We ran r²SCAN+SOC on Sc3TiNi2 (P4/mmm, no. 123) and found that its density of states within about 0.4 eV of the Fermi level is 0.945 states/eV per atom. We ran vdW-DF3-opt1 on NbSeS (P3m1, no. 156) (3:3 superlattice) and found that its density of states within about 0.4 eV of the Fermi level is 0.730 states/eV per atom. When TiNbCoNiCu2 (P3m1, no. 156) (1:1 superlattice) is calculated with r²SCAN, the density of states within about 0.4 eV of the Fermi level is 0.792 states/eV per atom. When Ba2ZrNbO6 (Pmma, no. 51) (2:2 superlattice) is calculated with DFT-LDA, the density of states within about 0.4 eV of the Fermi level is 0.161 states/eV per atom. We ran HSE12s on Sc4AuCuAgCd (R3m) (1 + 1 superlattice) and found that its density of states within about 0.4 eV of the Fermi level is 0.560 states/eV per atom. When A15 V3Sn is calculated with r²SCAN-L, the density of states within about 0.4 eV of the Fermi level is 1.350 states/eV per atom. We ran HSE12 on V6PdPt (Pm-3, no. 200) (1:1 superlattice) and found that its density of states within about 0.4 eV of the Fermi level is 0.717 states/eV per atom. When Fe3Pt (Pmmn, no. 59) is calculated with GGA-PBEsol (remark: doubtful), the density of states within about 0.4 eV of the Fermi level is 1.310 states/eV per atom, the spin polarisation near the Fermi level is 18.78 % and the largest spin moment on one atom is 2.066 μB. Measurements on Fe3Pt (Cu3Au type, Pm-3m) find an ordered moment of 2.7 μB (for Fe, 4.2 K, atomically ordered). When La2Ni2SnSiN2 (P21/m, no. 11) (2:2 superlattice) is calculated with r²SCAN, the density of states within about 0.4 eV of the Fermi level is 0.406 states/eV per atom. When TiMnCo4Sn2 (P4/mmm, no. 123) (1:1 superlattice) is calculated with SOGGA, the density of states within about 0.4 eV of the Fermi level is 0.518 states/eV per atom, the spin polarisation near the Fermi level is 25.37 % and the largest spin moment on one atom is 3.264 μB. We ran TPSS on NbMoC2 (P63/mmc, no. 194) and found that its density of states within about 0.4 eV of the Fermi level is 0.763 states/eV per atom. When D019 Ti3Sn is calculated with WC, the density of states within about 0.4 eV of the Fermi level is 1.254 states/eV per atom. When AgPtB (P-3m1) (4 + 4 superlattice) is calculated with DFT-LDA, the density of states within about 0.4 eV of the Fermi level is 0.378 states/eV per atom. We ran MVS on AlAg (P-6m2, no. 187) (3:3 superlattice) and found that its density of states within about 0.4 eV of the Fermi level is 0.311 states/eV per atom. When Cu3Ni3Sn2 (P-3m1, no. 164) (2:2 superlattice) is calculated with GGA-PBEsol, the density of states within about 0.4 eV of the Fermi level is 0.515 states/eV per atom. When B82-Zr2Al (P63/mmc) is calculated with WC, the density of states within about 0.4 eV of the Fermi level is 0.975 states/eV per atom. We ran HSE on Y4PdPtAl2 (Pmm2) (1 + 1 superlattice) and found that its density of states within about 0.4 eV of the Fermi level is 0.688 states/eV per atom. When Hf2RuRh (P4/mmm, no. 123) (3:3 superlattice) is calculated with r²SCAN (remark: doubtful: the cells may differ in a second way, such as a distortion that only some of them made, so their differences needn't come from the stated change), the density of states within about 0.4 eV of the Fermi level is 0.564 states/eV per atom. When Mn4Co2SnSi (P-4m2) (2 + 2 superlattice) is calculated with GGA-PBEsol (remark: doubtful), the density of states within about 0.4 eV of the Fermi level is 0.736 states/eV per atom, the spin polarisation near the Fermi level is 38.01 % and the largest spin moment on one atom is 2.980 μB. When HfTiCo2B6 (Amm2, no. 38) (1:1 superlattice) is calculated with HISS, the density of states within about 0.4 eV of the Fermi level is 0.119 states/eV per atom. When VRu3 (Pm-3m, no. 221) is calculated with GGA-PBEsol, the density of states within about 0.4 eV of the Fermi level is 1.130 states/eV per atom, the shear modulus (Hill average) is 152.3 GPa, the Young's modulus (Hill average) is 391.9 GPa, the elastic constant C11 is 441.3 GPa, the elastic constant C12 is 239.0 GPa and the elastic constant C44 is 200.4 GPa. We ran GGA-PBEsol on LaCuZn2Si (Imm2, no. 44) and found that its density of states within about 0.4 eV of the Fermi level is 0.393 states/eV per atom. When TaNbCrMoC2 (P3m1) (2 + 2 superlattice) is calculated with r²SCAN, the density of states within about 0.4 eV of the Fermi level is 0.443 states/eV per atom. When CdTiAl2 (P4/mmm, no. 123) is calculated with r²SCAN, the density of states within about 0.4 eV of the Fermi level is 0.354 states/eV per atom, the shear modulus (Hill average) is 70.92 GPa, the Young's modulus (Hill average) is 174.0 GPa, the elastic constant C11 is 197.1 GPa, the elastic constant C12 is 68.43 GPa and the elastic constant C13 is 58.19 GPa. We ran DFT-LDA on HfNbSe2Te2 (P3m1, no. 156) and found that its density of states within about 0.4 eV of the Fermi level is 0.469 states/eV per atom. When LaZnAlGaGe (P4mm, no. 99) (1:1 superlattice) is calculated with revTPSS, the density of states within about 0.4 eV of the Fermi level is 0.439 states/eV per atom. We ran GGA-PBEsol on Mo4Rh2CoNi (Pmm2) (1 + 1 superlattice) (remark: doubtful: the average over energy may be far from the value at the Fermi level itself, and can even change the other way) and found that its density of states within about 0.4 eV of the Fermi level is 0.783 states/eV per atom. We ran DFT-LDA on HfTaS2Se2 (Cm, no. 8) and found that its density of states within about 0.4 eV of the Fermi level is 0.382 states/eV per atom. We ran HSE on Hf3Zr3PtPd (R-3, no. 148) (2:2 superlattice) and found that its density of states within about 0.4 eV of the Fermi level is 0.750 states/eV per atom. When Hf3GeN (Cmcm, no. 63) is calculated with MS0, the density of states within about 0.4 eV of the Fermi level is 0.394 states/eV per atom. When MoPtPd (Imm2) is calculated with r²SCAN, the density of states within about 0.4 eV of the Fermi level is 0.608 states/eV per atom. When AlB2-type yttrium diboride (P6/mmm, no. 191) is calculated with MVS, the density of states within about 0.4 eV of the Fermi level is 0.272 states/eV per atom.